Simulation summary

* Fm3̄m Xe(110)/P6₃/mmc SrIn₂P₂(0001): r2SCAN+rVV10 ideal work of separation 0.176 J m⁻², shortest film–substrate distance 3.43 Å, interface dipole barrier -0.599 eV
* Ga3AlP4 (I-42m): hybrid DFT (HSE06) calculated energy gap 2.27 eV
* Ba-Mg-Sn compound BaMg₅Sn₂ (Immm, #71), (1 0 3) surface plane: DFT (r2SCAN) γ_surf 0.64 J m⁻²
* Mn-Fe-Ga compound Mn₄FeGa (C2/m, #12): DFT (r2SCAN) atomic volume 13.3 Å^3/atom
* Fm3̄m HfO₂(111)/Fm3̄m MgO(100): r2SCAN+rVV10 ideal work of separation 0.979 J m⁻², shortest film–substrate distance 2.08 Å, interface dipole barrier 0.948 eV
* I4̄2d AgGaTe₂(110) contacted by P6/mmm TiB₂(101̄2): r2SCAN+rVV10 with HSE06 band edges (remark: this method failed a lab check: a barrier's change between two metals on one substrate) Φ_Bn 0.362 eV, Φ_Bp 0.697 eV
* Pm-3m TiRu(110) on Aea2 Si2CN4(100): r2SCAN+rVV10 with HSE06 band edges (remark: this method failed a lab check: a barrier's change between two metals on one substrate) Φ_Bn 2.96 eV, Φ_Bp 2.81 eV
* bilayer MoZnTeO6: r2SCAN+rVV10 W_sep 0.526 J m⁻², shear stiffness K_s 44.8 GPa/nm, van der Waals gap (nucleus to nucleus) 1.28 Å